NiCl₂, 2D slab, isotropic in-plane strain of -1.2% | PBE+U | calculated VBM–CBM gap 3.10 eV
CdZnS2 in R3m | HSE06@PBE | calculated VBM–CBM gap 2.37 eV
BaSrTi2O6 in Cm, +1% biaxial strain in the (001) plane | DFT (PBE) | calculated VBM–CBM gap 2.13 eV; vs measured: Ba0.5Sr0.5TiO3 (alloy, Pm-3m): optical gap = 3.96 eV (film)
hexagonal LaH₃O₃ in P6₃/m | r2SCAN meta-GGA | calculated VBM–CBM gap 4.17 eV
WSnO₅ in Pmn2₁, 6 GPa | PBE0@PBE | calculated VBM–CBM gap 3.18 eV
Sn₂Mg₃O₅ in Immm | r2SCAN meta-GGA | calculated VBM–CBM gap 0.00 eV
GaSb in I4̄m2 | HSE06 hybrid DFT | calculated VBM–CBM gap 0.00 eV; vs measured: GaSb (sphalerite, F-43m): band gap = 0.72 eV (at Γ)
Zn₂Ca₃SrN₄ in Amm2 | PBE0@PBE | calculated VBM–CBM gap 2.41 eV